Computed values

crystal  symmetry  theory  result
orthorhombic Zr₂Au₃Ga  Pmm2, no. 25  r²SCAN  shear modulus 52.1 GPa; Young's modulus 139 GPa; Poisson ratio 0.34; density 12.7 g/cm³; hydrostatic bulk modulus 139 GPa; universal anisotropy index 0.48
MgAl2Br8  C2/c  r²SCAN+rVV10  energy above hull 0.0 meV/atom; cohesive energy 3.30 eV/atom; density 3.58 g/cm³